Computed values

| Crystal | Case | Theory | Remark | Result |
|---|---|---|---|---|
| gaseous Se(OH) | name: hydroxoselenium | binary-encounter-Bethe (BEB) theory on Hartree-Fock orbitals with an ωB97M-V threshold | this method missed its lab check | maximum total electron-impact ionization cross section 5.68 Å² |
| gaseous SbCl2(NMe2) | name: dichloro(dimethylamido)antimony | binary-encounter-Bethe (BEB) theory on Hartree-Fock orbitals with an ωB97M-V threshold | this method missed its lab check | maximum total electron-impact ionization cross section 17.7 Å² |
| gaseous RuCp(CO) | name: carbonyl(cyclopentadienyl)ruthenium | binary-encounter-Bethe (BEB) theory on G0W0 levels//ωB97X-D3(BJ) | not checked against measurements | maximum total electron-impact ionization cross section 22.6 Å²; electron energy at the peak of the ionisation cross section 74 eV |
| gaseous Si(nPr)F3 | name: trifluoro(propyl)silane | binary-encounter-Bethe (BEB) theory on Hartree-Fock orbitals with an ωB97M-V threshold | this method missed its lab check | maximum total electron-impact ionization cross section 12.2 Å² |
| gaseous Si(SiH3)Cl2 | name: dichloro(silyl)silicon | binary-encounter-Bethe (BEB) theory on Hartree-Fock orbitals with an ωB97M-V threshold | this method missed its lab check | maximum total electron-impact ionization cross section 13.5 Å² |
| gaseous SbOBr | name: bromooxoantimony | binary-encounter-Bethe (BEB) theory on G0W0 levels//ωB97X-D3(BJ) | this method missed its lab check | maximum total electron-impact ionization cross section 10.2 Å² |
| gaseous SnF2Cl2 | name: dichlorodifluorotin | binary-encounter-Bethe (BEB) theory on G0W0 levels//ωB97X-D3(BJ) | this method missed its lab check | maximum total electron-impact ionization cross section 11.3 Å² |
| gaseous Si(NMe2) | name: (dimethylamido)silicon | binary-encounter-Bethe (BEB) theory on G0W0 levels//ωB97X-D3(BJ) | this method missed its lab check | maximum total electron-impact ionization cross section 12.5 Å² |
| gaseous Fe(PF3)3 | name: tris(trifluorophosphine)iron | binary-encounter-Bethe (BEB) theory on G0W0 levels//ωB97X-D3(BJ) | not checked against measurements | maximum total electron-impact ionization cross section 22.3 Å²; electron energy at the peak of the ionisation cross section 110 eV |
| gaseous CF3SH | name: trifluoromethanethiol | binary-encounter-Bethe (BEB) theory on G0W0 levels//ωB97X-D3(BJ) | this method missed its lab check | maximum total electron-impact ionization cross section 8.46 Å² |
| gaseous Pd(PMe3) | name: (trimethylphosphine)palladium | binary-encounter-Bethe (BEB) theory on G0W0 levels//ωB97X-D3(BJ) | not checked against measurements | maximum total electron-impact ionization cross section 23.3 Å²; electron energy at the peak of the ionisation cross section 68 eV |
| gaseous VO(NH2)3 | name: triamidooxovanadium | binary-encounter-Bethe (BEB) theory on G0W0 levels//ωB97X-D3(BJ) | not checked against measurements | maximum total electron-impact ionization cross section 14.2 Å²; electron energy at the peak of the ionisation cross section 82 eV |